First-principles data

r²SCAN run on NbVMoSi2 [Cmmm] finished: ΔEf = -0.5 eV per atom
r2SCAN+rVV10 run on Tl2PdCl3Br [Amm2], Pb substituting for Tl, 1 in 8 finished: theoretical E_gap (HOMO-LUMO) = 0.000 eV
r²SCAN run on Hf2Ti4In2C [I4/mmm] finished: theoretical band-gap energy = 0.0 eV
PBEsol run on Nb3V2N5 [Cm] finished: ΔEf = -1.3 eV per atom
PBEsol run on InGa6As6Sb [Cm], neutral vacant gallium site (site 3 of 6), 42 atoms per supercell, pure elements as reference (remark: doubtful) finished: formation enthalpy = 3.2 eV
SCAN run on Mg6YAg4 [P-6m2], Ca substituting for Mg (4-fold site), 1 in 18 (remark: doubtful: it includes the strain energy of another functional's geometry) finished: substitutional energy = 0.4 eV
PBEsol+D3 run on MgHgZnTe3 [Cm] finished: theoretical direct band gap = 0.692 eV
r²SCAN run on (1 1 0) Ti2MoPd surface [Fm-3m], film thickness 8.8 Å finished: E_surf = 2.3 J m-2
HSE06 run on (1 1 0) Co2ZnGe surface [P4/mmm], film thickness 4.0 Å finished: theoretical band-gap energy = 0.0 eV
LDA+U run on AuCoF6, free-standing 2D crystal finished: conduction band minimum below the vacuum level = 7.6 eV
HSE06 run on (0 1 0) Ti3Mo5 surface [C2/m], film thickness 6.7 Å (remark: doubtful: it includes the strain energy of another functional's geometry) finished: E_surf = 2.7 J m-2
r²SCAN run on Ti2Pd2Sn [R-3m], (0001) surface, 14.2 Å film finished: mean nearest-neighbour (NN) spacing = 2.677 angstrom, separation of the film's two opposite outermost atomic planes = 12.50 angstrom, shortest interatomic distance = 2.562 angstrom